{"formula": "CaCo2Ga3", "sg": "Cmcm", "xc": "DFT (r2SCAN)", "formation energy per atom [eV/atom]": -0.3}
{"formula": "Pd₄S (tetrapalladium sulfide)", "sg": "P4̄2₁c", "xc": "DFT (r2SCAN)", "transport spin polarisation P_t (negative for minority spin) [%]": 0.00, "smallest principal value of the plasma frequency tensor [eV]": 2.07, "ω_p (maximum over directions) [eV]": 2.88, "product of bulk resistivity and electron mean free path [10⁻¹⁶ Ω m²]": 21.5, "ρλ along the best axis [10⁻¹⁶ Ω m²]": 18.1, "worst-axis ρλ product [10⁻¹⁶ Ω m²]": 34.2}
{"formula": "Zr3Be2B4", "sg": "P-62m", "xc": "DFT (r2SCAN)", "bulk modulus B [GPa]": 195}
{"formula": "orthorhombic molybdenum digermanide", "xc": "r2SCAN+rVV10", "calculated energy gap [eV]": 0.0, "expt.": "MoGe2 (phase not stated): band gap = 0 eV (metallic, no gap)"}